Simulation summary

Crystal  Case  Theory  Remark  ¹¹⁵In quadrupolar coupling constant C_Q [MHz]  Asymmetry parameter of the nuclear quadrupole interaction
a-InGaZnO4 (cooling rate 270 K/ps)  In atom (bonded to 6 O; 2.71 Å from the defect) at interstitial H (charge -1; as a hydroxyl; nearest metals Zn at 2.2 Å, Zn at 2.3 Å, In at 2.5 Å, In at 2.6 Å and In at 2.7 Å)  r2SCAN  such values missed their lab check, which had only other elements; a learned potential made the glass; metals trap two of the electrons, and in HSE06 such forms are almost never as stable as charge +1; includes a lasting rearrangement of the glass  -147  0.80